Si: silicon with 1 P added and 3 Si removed, in charge state +1, structure 025eb3 by DFT-r2SCAN => ΔE vs. initial structure -1.66 eV